Simulation summary

With r2SCAN on HSE06 geometries, we obtain for the carbon–magnesium complex (C(i)–Mg(Si)) in 4H-SiC (4H polytype, charge +1, spin 1/2, on the quasi-cubic site of Si, about Cs symmetry, nucleus: Si with 4 C at 1.87 to 1.88 Å, 2.52 Å from the atom with the most spin, mean of 2 alike) an atomic spin population (Voronoi partitioning) of 0.021 electrons.
Calculations on Y on Hf's site next to a vacancy of O in HfO2 in Pca21 (charge 0, spin 1/2, on the O site with 3 Hf at a mean 2.10 Å, about C1 symmetry, nucleus: Hf with 6 O at 2.03 to 2.20 Å, with the most spin) with DD-PBE0 on HSE06 geometries (remark: the electron may be partly the host's own) yield an atomic spin population (Voronoi partitioning) of 0.240 electrons.
Calculations on the hafnium–chlorine complex (Hf(Zr)–Cl(O)) in monoclinic ZrO2 in No. 14 (charge 0, spin 1/2, on the O site with 3 Zr at a mean 2.09 Å, about C1 symmetry, nucleus: Zr with 7 O at 2.03 to 2.32 Å, 4.02 Å from the atom with the most spin) with DD-PBE0 on HSE06 geometries yield an atomic spin population (Voronoi partitioning) of 0.024 electrons.